Simulation summary

With PBEsol ΔSCF on r2SCAN+rVV10 geometries, we obtain for a C atom (bonded to 3 H and N; 2.0 Å above the adsorbate-free surface's top heavy atom) of intact adsorbed SiMe3(NMe2) on bare (0001) face of beta-Si3N4 (adsorbed at a surface density of 0.67 × 10¹⁴ per cm²) (remark: its lab check passed, but had no case like this; the surface is metastable, as it has a lower form; at best metastable, as a reacted form is lower) a core-level C 1s binding energy (from the vacuum level of the adsorbate-free surface, calibrated to one measured line) of 291.35 eV.
Calculations on the Zr adatom on Al-terminated D023 Al3Zr(001) (most stable bulk-truncated termination) with RPBE (remark: not checked against measurements; its lowest form is Zr on Al's site plus Al adatom; this ideal face wouldn't be stable in equilibrium) yield an effective formation energy (against the bulk, stoichiometric crystal at 300 °C) of 0.84 eV.
Calculations on the fifth transition state in the aqueous cleavage of the Si-O bond of SiF3-OB(OH)2 (a cluster model of borosilicate glass) by H3PO4 (3 further explicit waters, etchant at 1 mol/L, associative path; at this point: Si-O breaks and H transfer) with B3LYP-D4/C-PCM yield a Si-O distance (bond to the leaving group) of 2.668 Å and a magnitude of the imaginary frequency of 38 cm-1.
Calculations on InCp adsorbed on hydroxylated wurtzite ZnO(0001), with 5.6 bridging OH per nm² (coverage 0.92 per nm², intact) with r2SCAN+rVV10 (remark: partly dissociated, with a bond stretched by over 18%; the slab has an unscreened polarization field; a bond of the surface opens) yield a shortest bond from adsorbate In to surface Zn of 2.55 Å, a shortest bond from adsorbate In to surface O of 2.22 Å, a largest change in In-C bond length on adsorption of 0.602 Å and a largest change in C-C bond length on adsorption of 0.022 Å.
With transition-state theory on rev-vdW-DF2//r2SCAN+rVV10, we obtain for MoCl5 adsorbed on a full inhibitor layer of HCOOH (bound by HCOOH + OH* → CHO2* + H2O; 4.1 per nm²), less one molecule per cell, on non-crystalline SiO2 with 4.1 surface OH groups per square nanometer (A = 1.45 nm², P = 10 Pa) (remark: not checked against measurements; one patch of a glass that a learned potential made; the slab has a lower form; with estimated vibrations) a log10 of the equilibrium fractional coverage by the intact molecule, ignoring reactions (400 °C) of -8.0.
Calculations on an In atom (neighbours O at 2.14, 2.14, 2.15, 2.18 and 2.22 Å; nearest metal Zn at 3.02 Å; 4.5 Å from the defect) at an O vacancy (charge +1; the missing O was bonded to 3 In and 1 Zn; nearest metals In at 2.1 Å, In at 2.3 Å, Zn at 2.6 Å, In at 2.7 Å and Zn at 2.9 Å) in In-Ga-Zn oxide (amorphous, 3:1:1 metal atomic ratio) with LAK on r2SCAN geometries (remark: not checked against measurements; a learned potential made the glass; it may ionize in a larger cell; the isotropic part lacks core polarization; this form is never the stable one in HSE06) yield an isotropic ¹¹⁵In hyperfine coupling of 130 MHz, a principal ¹¹⁵In hyperfine value (smallest in size) of 129 MHz, a principal ¹¹⁵In hyperfine value (middle in size) of 130 MHz and a principal ¹¹⁵In hyperfine value (largest in size) of 130 MHz.
With BEEF-vdW on rescaled rev-vdW-DF2 geometries, we obtain for interstitial P in the subsurface of Ni/Si-terminated NiSi(111) (axes b < a < c, 1.3 P atoms/nm², most stable site 2.15 to 4.3 Å deep) (remark: the same calculation in rev-vdW-DF2 missed its lab check on pure metals; metastable, as a structure with a displaced host atom lies over 1 eV lower) an absorption energy (P taken from gaseous PH3 minus 3/2 H2, negative if exothermic) of 3.07 eV and an energy relative to P on the surface of 4.28 eV.
Calculations on a Zn atom (bonded to 4 O; 3.49 Å from the defect) at an O vacancy holding one H (charge +1; as H on metal; the missing O was bonded to 2 In, 1 Ga and 1 Zn; nearest metals Ga at 1.7 Å, Zn at 2.0 Å, In at 2.6 Å, In at 2.9 Å and Ga at 3.2 Å) in low-density amorphous InGaZnO4 (5.53 g/cm³) with DFT-r2SCAN (remark: not checked against measurements; a learned potential made the glass; without the cell's charged background, about 0.2 eV higher per unit of positive charge; with the core hole its sign may differ) yield an initial-state Zn 1s binding-energy shift (relative to its element's mean in the defect-free film) of 0.03 eV and an initial-state Zn 1s binding-energy shift (relative to the same atom without the defect) of 0.05 eV.
Calculations on P hopping between interstitial positions in cubic BAs (path: the lowest for long-range travel, charge -1) with DFT-r2SCAN (remark: not checked against measurements) yield a migration barrier of 1.58 eV, a migration volume (positive if pressure raises the barrier) of 1.5 Å³, a slope of the migration barrier with tensile biaxial strain in the (001) plane (minimum over orientations) of -32 meV/%, a slope of the migration barrier with tensile biaxial strain in the (001) plane (maximum over orientations) of -15 meV/%, a slope of the migration barrier with tensile strain under uniaxial stress along [110] (minimum over orientations) of -151 meV/% and a slope of the migration barrier with tensile strain under uniaxial stress along [110] (maximum over orientations) of 120 meV/%.
With rev-vdW-DF2, we obtain for Ir(C2H4)2(ads) → Ir(C2H4)(ads) + C2H4(ads) on IrSi(011) with Si termination, axes b < a < c (remark: this method puts whole depositions too far uphill) a reaction energy (each species adsorbed separately) of 0.09 eV.
Calculations on a free-standing (111) slab, 0.48 nm thick, of Ta (space group Im-3m) (5 ML thick) with DFT-r2SCAN (remark: this method missed its lab check on elements' work functions; magnetic here, unlike the bulk, perhaps spuriously) yield a work function of 3.67 eV.
Calculations on La+Ta co-substituted HfO2 with the tetragonal P42/nmc structure (cation-site fractions: 3.12% La, 3.12% Ta) (zero external stress, random alloy modelled by one Hf30LaTaO64 SQS) with HSE06 on r2SCAN+rVV10 geometries (remark: not checked against measurements; the tetragonal cell is distorted, and is tetragonal only on average) yield a calculated band gap (counting any defect levels) of 5.61 eV.
With B3LYP-D4/C-PCM with no outer waters, we obtain for aqueous [Cu(SO4)2(H2O)4]²⁻ (octahedral, doublet, ligand bound by 2 sulfuryl O; ligand, in any protonation state: sulfate) a bond length from Cu to the ligand's sulfuryl O of 1.983 Å, a shortest bond length from Cu to water of 2.051 Å and a longest bond length from Cu to water of 2.418 Å.
Calculations on the gas-phase reaction WO2Br → WO2 + Br with a collision-limit estimate on CCSD(T)//PBE0-D3(BJ) with Lindemann falloff (remark: not checked against measurements) yield a log10 of an upper bound on the rate constant in s⁻¹ (300 °C, in 100 Pa of N2) of -22.2.
Calculations on Cr_Ru at a basal <a>-type edge dislocation in Ru (space group P63/mmc) (b = 1/3⟨11-20⟩, line direction ⟨1-100⟩, slip plane (0001), one defect per 9.3 Å of dislocation line) with DFT-PBEsol (remark: the same calculation in r2SCAN missed its lab check in other metals) yield a binding energy to the dislocation (positive if they attract) of 0.38 eV.
Calculations on lone Ca atom on a substrate-free h-BN monolayer having a divacancy with HSE06+rVV10 on r2SCAN+rVV10 geometries (remark: the same calculation in r2SCAN+rVV10 missed its lab check) yield a binding energy (at its deepest site, against the free atom, positive if bound) of 6.69 eV, an energy relative to the free atom (at the transition state for passing through) of -4.45 eV, an energy relative to an adatom on the pristine sheet (at its deepest site) of -6.47 eV and an energy relative to an adatom on the pristine sheet (at the transition state for passing through) of -4.23 eV.